Simulation summary

PBEsol on HSE06 geometries gives interstitial Re in diamond cubic Si (Fd-3m) (charge 0, spin 1/2, about D2 symmetry, nucleus: Si with 4 Si at 2.35 to 2.39 Å and 1 Re at 2.72 Å, 2.72 Å from the atom with the most spin, mean of 2 alike, the higher in isotropic coupling's size of 2 such) (remark: not a gapped ground state in this method; sensitive to the k-mesh; rough, as it's sensitive to the k-mesh; the isotropic part lacks core polarization) a ²⁹Si a_iso of 4.05 MHz and an anisotropic HF interaction constant b for ²⁹Si (defined by A∥ = a + 2b) of -0.11 MHz.